Calculated properties

## β-Si3N4(0001) (NH2: 6.0 nm⁻², NH: 6.0 nm⁻²), gain peak (mostly the antisymmetric deformation of CH3 bonded to C) in the infrared difference spectrum (after less before, reacting groups only, field normal to the surface, 20 cm-1 line width) of the step N-H* + Ru(EtCp)(dmpd) → N-Ru(EtCp)* + Hdmpd (dmpd = 2,4-dimethylpentadienyl), computational cell 1.5 nm² in area
r2SCAN+rVV10 results
remark: not checked against measurements; the product may have lower forms
IR intensity gained per cell (single-line equivalent at equal height): 4.9 km/mol

## sinoite (disilicon dinitride oxide), aluminum–boron complex (Al_Si–B_Si), q = -1, S = 1/2, approximately C1 symmetry
DD-PBE0 on HSE06 geometries results
total spin-up minus spin-down population of the Al atoms: 0.00 electrons
total spin-up minus spin-down population of the B atoms: -0.01 electrons
total spin-up minus spin-down population of the N atoms: 0.94 electrons
total spin-up minus spin-down population of the O atoms: 0.06 electrons
total spin-up minus spin-down population of the Si atoms: 0.01 electrons

## clean (0001)-oriented α-Al2O3 surface, S atom (bonded to C, and to Al of the surface) of intact adsorbed COS, areal coverage of 0.73 per square nanometer
PBEsol ΔSCF on r2SCAN+rVV10 geometries results
remark: not checked against measurements
EB(S 2p3/2) − EB(S 2p3/2, S bonded to C in COS gas): -2.55 eV

## polar o-ZrO2 with 6.25% of the cations replaced by Eu and 1.56% of the O sites left vacant as compensation, stress-free, single Zr30Eu2O63 special quasirandom structure, collective polarization reversal through the Pbcm intermediate with oxygen crossing the cation planes
HSE06 on r2SCAN+rVV10 geometries results
remark: 4f levels left out
computed band-gap energy (at the transition state): 4.64 eV

## Al,W-codoped polar orthorhombic HfO2 (Pca2₁) with 12.5% Al and 6.25% W on the cation sites, zero external stress, single Hf26Al4W2O64 SQS cell, concerted ferroelectric switching via tetragonal geometry
r2SCAN+rVV10 results
remark: the tetragonal structure is distorted
anion switching displacement relative to the cations (mean): 0.431 Å
effective charge of an anion over its travel: -1.90 e

## hexagonal niobium disilicide (NbSi2) (space group No. 180), osmium-on-silicon substitution
optB86b-vdW on r2SCAN geometries results
remark: not checked against measurements
Os impurity formation energy, referenced to bulk Os and bulk Si: 2.24 eV

## C-type yttria, germanium–germanium complex (Ge_Y–Ge_Y), charge 0, on the Y site with 6 O at 2.25 to 2.33 Å and the Y site with 6 O at 2.28 Å, atom: O with 1 Ge at 1.77 Å and 2 Y at 2.38 to 2.47 Å, 1.8 Å from the defect
r2SCAN ΔSCF results
remark: such values missed their lab check
ΔBE(O 1s) vs. defect-free bulk: 0.47 eV
initial-state contribution to the O 1s core-level shift relative to the perfect crystal: 0.49 eV
ΔEB(O 1s) due to final-state effects (vs. the pristine host): -0.02 eV

## reaction Al(N(CH3)2)I2* → AlI2* + N(CH3)2* on Al/Cu-terminated θ-CuAl2(101)
harmonic transition-state theory on rev-vdW-DF2 results
remark: this method missed its lab check on barriers
log10 of the rate constant of the forward reaction in s⁻¹ at 200 °C: 7.0
log10 of the rate constant of the forward reaction in s⁻¹ at 300 °C: 8.1
log10 of the rate constant of the forward reaction in s⁻¹ at 400 °C: 8.9
log10 of the backward rate constant in site⁻¹ s⁻¹ at 300 °C and unit coverages: 11.1
log10 of the reaction probability per gas-surface collision at 300 °C: 0.0

## bare (110) surface of rutile SnO2, etch step *Sn + *OH + HCl(g) → *Sn-Cl + H2O(g) (HCl turning OH into H2O; once the site has reacted with 1 HCl), simulation box with 1.29 nm² in-plane area
HSE06-D3(BJ)//r2SCAN+rVV10 results
remark: not checked against measurements; sensitive to the slab's thickness
reaction energy ΔEr (free reactants → free products): 0.97 eV
E(separated products) − E(separated reactants) at the best site found: 0.02 eV
relative energy of the adsorbed product state (separated reactants = 0): -1.13 eV

## clean RuAl(110) surface, ordered monolayer of the thiol C6H5F9S (R-SH → RS* + ½ H2, R = 1H,1H,2H,2H-perfluorohexyl), coverage 2.66 molecules nm⁻², 1 per surface cell
rev-vdW-DF2 results
remark: r2SCAN+rVV10's magnetism here may be an artefact
gauche defect count of the molecular tails: 0 per cell
⟨N_bonds⟩ (molecule–surface): 2 per molecule
average adsorbate–substrate bond length d(S–Ru): 2.33 Å

## gaseous Mo(OH), name: hydroxomolybdenum
binary-encounter-Bethe (BEB) theory on G0W0 levels//ωB97X-D3(BJ) results
remark: not checked against measurements
electron-impact ionization rate constant (Maxwellian EEDF, Te = 2 eV): 9.3e-16 m³/s
electron-impact ionization rate constant (Maxwellian EEDF, Te = 3 eV): 5e-15 m³/s
electron-impact ionization rate constant (Maxwellian EEDF, Te = 5 eV): 2.2e-14 m³/s
electron-impact ionization rate constant (Maxwellian EEDF, Te = 10 eV): 8.4e-14 m³/s

## Si4O5N2/Si(001) stack, O atom (bonded to 2 Si at 1.62 to 1.68 Å with an angle of 129°; 2.1 Å from the defect's centre; 5.3 Å into the amorphous Si4O5N2 from the other interface) at a Si dangling bond (backed by two N and one O) with added Cl (charge 0; 4.2 Å into the amorphous Si4O5N2 from the interface) in a stack
HSE results
remark: one small model of the interface
ground-state IAO charge of O: -0.90 e

## cubic zinc sulphide, ruthenium interstitial migration, path: the lowest for long-range travel, charge 0
r²SCAN results
remark: not checked against measurements
lowest eigenvalue of the saddle-point elastic dipole tensor relative to the orientation-averaged ground state (positive for lattice expansion): -0.2 eV
intermediate principal component of the activation elastic dipole, saddle point minus orientation-averaged ground state (positive if it expands the crystal): 4.8 eV
largest principal value of the saddle-point elastic dipole tensor relative to the orientationally averaged ground-state dipole tensor (positive for lattice expansion): 7.4 eV

## amorphous InGaZnO4 capped with amorphous SiO2, O atom (bonded to 2 Ga at 1.82 to 1.88 Å and 1 Zn at 1.94 Å; 2.8 Å from the defect's centre; 5.6 Å into the amorphous InGaZnO4 from the interface) at an O vacancy with added F (charge +1; 6.4 Å into the amorphous InGaZnO4 from the interface) in a stack
PBEsol ΔSCF on HSE06 geometries results
remark: atoms' shifts narrowly missed their lab check; one small model of the interface
change in the same atom's O 1s binding energy on introducing the defect: 0.74 eV
initial-state contribution to the O 1s core-level shift relative to the same atom without the defect: 0.64 eV
final-state term of ΔEB(O 1s) relative to the same atom in the defect-free model: 0.10 eV

## zinc-blende boron phosphide (space group No. 216), strontium-on-boron substitution
HSE results
remark: not converged with the cell's size; not checked against measurements
charge-state transition level (+/0) referenced to the VBM: 0.47 eV
charge-state transition level (+/0) under the CBM: 1.49 eV
charge-state transition level (0/−) referenced to the VBM: 1.07 eV
charge-state transition level (0/−) under the CBM: 0.89 eV

## fluorinated monoclinic HfO2(-111), with 18.3 F per nm², one impact of a neutral 25 eV Ar atom, incident at 75° from the normal, on a line that passes 0.66 Å from F 1.8 Å above the top and 1.29 Å from F 1.0 Å above the top, slab at 0 K
r2SCAN molecular dynamics results
remark: not checked against measurements; one trajectory, not a mean
number of the slab's bonds left broken between the atoms that remain, after relaxing: 4
newly formed bond count in the slab among the atoms that remain, after relaxation: 1

## amorphous SiO2 with 4.1 × 10¹⁴ F atoms/cm², etch step (*O)3SiF + HF(g) + HF(g) → (*O)2SiF2 + *OH + HF(g) (HF breaking the Si-O back bond, with a second HF as the proton's relay), central Si with r(Si–F) = 1.56 Å and r(Si–O) = 1.61, 1.62, 1.64 Å before reaction, scissile bond 1.64 Å, A_cell = 1.45 nm²
rev-vdW-DF2//r2SCAN+rVV10 results
remark: r2SCAN+rVV10 missed its lab check on barriers; one patch of a glass that a learned potential made; one site of one small amorphous model; the surface is metastable, as it has a lower form
activation energy from the adsorbed state: 0.87 eV
transition-state energy relative to the separated reactants: 0.17 eV
backward barrier from the surface-bound products: 1.67 eV
overall energy barrier (largest increase from any state to a subsequent one, including desorption): 0.87 eV

## decomposition step of surface-bound cyclic CH2CH2CH2CH2CH to cyclic CH2CH2CH2CHCH plus adsorbed H on Pt(111)
r2SCAN+rVV10//rev-vdW-DF2 results
remark: not checked against measurements
ΔEr (each adsorbed species calculated separately): -0.58 eV

## cubic boron nitride (BN) (space group No. 216), carbon–sulfur complex (C_N–S_N), lowest formation energy configuration for each q
r²SCAN results
remark: not checked against measurements
lowest eigenvalue of the elastic dipole tensor in charge state 0 (positive for lattice expansion): 26.5 eV
P2 (q = 0), elastic dipole tensor eigenvalue with P1 ≤ P2 ≤ P3 (positive for expansion): 27.0 eV
largest principal value of the elastic dipole tensor in charge state 0 (positive for lattice expansion): 27.3 eV

## clean (11-20) surface of 4H-SiC, etch step CH2F2(g) → CH2 (on 1 Si) + 2 F (each on 1 Si) (CH2F2 breaking its C-F bond), periodic surface cell, 1.07 nm² in area
HSE06-D3(BJ)//r2SCAN+rVV10 results
remark: not checked against measurements; its electronic state is in doubt
ΔE from the separated reactants to the product: -3.19 eV

## cubic copper(I) oxide (Cu2O) (space group No. 224), chlorine–zinc complex (Cl_O–Zn_Cu), in the q = 0 charge state
r²SCAN results
net Bader charge of one copper atom located 4.6 Å from the centre of the defect: 0.54 e

## amorphous oxide with a metal composition of In:Ga:Zn = 2:3:1, In atom (bonded to 6 O; 2.57 Å from the defect) at interstitial H (charge -1; as a hydroxyl; nearest metals Zn at 2.3 Å, Zn at 2.4 Å, In at 2.6 Å, Ga at 2.6 Å and Ga at 2.7 Å)
r²SCAN results
remark: such values missed their lab check, which had only other elements; a learned potential made the glass; metals trap two of the electrons, and in HSE06 such forms are almost never as stable as charge +1; includes a lasting rearrangement of the glass
¹¹⁵In quadrupolar coupling constant C_Q: -115 MHz
asymmetry parameter of the nuclear quadrupole interaction: 0.88

## GaP(110) (clean surface), reaction NH3(g) → NH2* + H* (dissociative adsorption; NH2 goes to the Ga atom and H to the P atom) at two bonded surface atoms (bare Ga and bare P), simulation box cross-sectional area: 1.25 nm2
transition-state theory on RPBE//r2SCAN+rVV10 results
remark: r2SCAN+rVV10 missed its lab check on barriers
log10(r/s⁻¹) per free site from the gas at 1 Torr and 400 °C: -5.3
log10(r/s⁻¹) per free site from the gas at 1 Torr and 550 °C: -3.8
log10(r/s⁻¹) per free site from the gas at 1 Torr and 700 °C: -2.8
base-10 logarithm of the forward reaction rate constant (s⁻¹) from the adsorbed complex at 400 °C: -0.2
base-10 logarithm of the forward reaction rate constant (s⁻¹) from the adsorbed complex at 550 °C: 2.3
base-10 logarithm of the forward reaction rate constant (s⁻¹) from the adsorbed complex at 700 °C: 3.9

## diffusion of O along the Σ9 (221)[1-10] symmetric tilt grain boundary of fcc Ag
RPBE results
remark: the same calculation in r2SCAN missed its lab check
activation energy for diffusion along [1-10] (including any defect formation energy): 0.12 eV
activation energy for diffusion along [11-4] (including any defect formation energy): 0.72 eV
activation energy in the easiest direction minus the bulk value: -0.24 eV
segregation-corrected activation energy difference, Qgb + E_seg − Q_bulk (easiest direction): -0.77 eV

## 5-layer stack of H-MoTe2 in AbA BcB CaC BcB AbA stacking, atomic planes listed from the bottom, A/B/C for anions and a/b/c for cations
LDA results
remark: not checked against measurements
lattice constant (fixed at the monolayer value): 3.465 Å
change in electrostatic potential from the bottom vacuum to the top vacuum: 0.0 mV
vertical 2D polarization (up is positive): 0.000 pC/m

## hydroxylated hexagonal La2O3(0001), with 10.0 OH per nm², band of the O-H stretch of weakly hydrogen-bonded OH bonded to three La (the lower in wavenumber of 2 such; one mode per cell) at the reacting site before the step O-H* + MoO2Cl2 → O-MoO2Cl* + HCl, 1.2 nm² cell
rev-vdW-DF2 results
remark: not checked against measurements; one of several forms of this termination
IR intensity per cell with the field normal to the surface: 6.0 km/mol

## rs-Al0.67Sc0.33N doped with 2.08 cation% Zn and 2.08 anion% O, fully relaxed, single Al31Sc16ZnN47O SQS
GGA-PBEsol results
remark: the same calculation in r2SCAN+rVV10 missed its lab check
energy difference from the wurtzite phase, E − E_wurtzite: 35.8 meV per formula unit

## diamond (carbon), oxygen–sulfur complex (O_C–S_C), lowest formation energy configuration for each q
r²SCAN results
minimum eigenvalue of the elastic dipole tensor P(q = +2), electron chemical potential at the VBM (positive for a defect that expands the host): 20.4 eV
elastic dipole P_mid (intermediate eigenvalue, positive for outward expansion of the crystal), charge +2, EF = VBM: 20.4 eV
largest principal value of the elastic dipole tensor in charge state +2 with the Fermi level at the VBM (positive for lattice expansion): 48.3 eV

## amorphous In-Ga-Zn oxide (In:Ga:Zn = 1:3:6), O atom (neighbours Ga at 1.82 Å (which has 4 O), Zn at 1.98 Å (4 O), In at 2.06 Å (4 O)), defect-free, quenched sample 7
HSE06 ΔSCF on r2SCAN geometries results
remark: not checked against measurements; a learned potential made the glass
EB(O 1s) − ⟨EB(O 1s, defect-free film)⟩: 0.24 eV

## bare (110)-oriented Mo, band of the antisymmetric C-H stretch of CH3 bonded to Si (2 modes per cell) at the reacting site after the step SiHMe3 → SiMe3* + H*, computational cell 1.1 nm² in area
rev-vdW-DF2 results
remark: the product may have lower forms
mean bond length ⟨r⟩ of the stretching bonds: 1.102 Å

## RuCp2 adsorbed on Si(111), with one OH on each top Si atom, molecular adsorption, coverage 0.87 nm⁻²
HSE06-D3//r2SCAN+rVV10 results
remark: not checked against measurements; an idealized termination
adsorbate binding energy Eb (more negative = stronger binding): -0.60 eV

## interstitial O near the interface of amorphous ZrO2 on amorphous Al2O3, 1.2 Å into the amorphous Al2O3 from interface 2, bonded to 1 Al + 1 O + 1 Zr at charge 0, bonded to 2 Al + 1 Zr at charge -2, Fermi level at the VBM of amorphous ZrO2, against O2 molecules
r²SCAN results
remark: one site in one model; the defect moves or rebonds away from this site; not converged with the cell's size; its depth differs with its charge; not checked against measurements
E_f (q = -2): 3.25 eV